Calculated properties

| crystal | symmetry | functional | rms displacement u_rms of N along [100] at T = 298 K [Å] | rms displacement u_rms of N along [010] at T = 298 K [Å] | root mean square atomic displacement (N, ∥ c, 298 K) [Å] |
|---|---|---|---|---|---|
| ScGa3N4 | Cm | r²SCAN | 0.068 | 0.068 | 0.067 |